First-principles data

HSE06 predicts that Pb3Mg2S5 [C2/m] has a calculated minimum vertical band gap of 1.836 eV.
HSE06 gives cubic CaSiO3 perovskite [Pm-3m] a calculated minimum vertical band gap of 6.913 eV and a hole eff. mass (directional harmonic avg.) of 0.856 mₑ.
PBE0 gives Zn3SeTe2 [C222] (-0.75% biaxial strain in the (001) plane) a calculated minimum vertical band gap of 1.985 eV.
When GeO2 (rutile, P42/mnm) is measured, the band gap is 4.6 eV. HSE06 predicts that α-cristobalite GeO2 has a calculated minimum vertical band gap of 5.347 eV and a hole eff. mass (directional harmonic avg.) of 2.651 mₑ.